HSE06 gives Hg1 Mg7 S6 Se2 in P3m1 a density of 3.127 g/cm³, a mean distance to the nearest neighbour of 2.472 Å, a lattice constant a of 4.082 Å, a lattice constant c of 26.54 Å and a mean distance from the Hg site to its 4 nearest neighbours of 2.546 Å.
PBEsol gives TiFe4Ir in F-43m (+1.2% uniaxial strain along [001]) a density of 10.77 g/cm³, a mean distance to the nearest neighbour of 2.446 Å, a shortest distance from Ir to its first shell of neighbours of 2.722 Å, a longest distance from Ir to its first shell of neighbours of 2.853 Å and a mean transverse strain of -0.386 %.
r2SCAN predicts that Cr6 Si1 Sn1 in P3 (remark: doubtful) has a density of 7.702 g/cm³ and a mean distance to the nearest neighbour of 2.323 Å.
r2SCAN+rVV10 gives CO2 in Fm-3m (at 6 GPa) a density of 3.418 g/cm³, a mean distance to the nearest neighbour of 1.908 Å and a shortest distance from C to another atom of 1.908 Å. Measurements on CO2 (solid, Pa-3) at ambient pressure find a density of 1.54 g/cm³ (194.7 K, initial density of shock-experiment sample).